Simulation summary

[DFT-HSE06] rutile tin dioxide, Ga_Sn-H_i, charge +1, spin 1/2, about C1 symmetry, nucleus: Sn with 6 O at 2.02 to 2.18 Å, 2.18 Å from the atom with the most spin (remark: the isotropic part lacks core polarization): principal ¹¹⁹Sn hyperfine value (smallest in size) = 99.7 MHz, principal ¹¹⁹Sn hyperfine value (middle in size) = 106 MHz, principal ¹¹⁹Sn hyperfine value (largest in size) = 121 MHz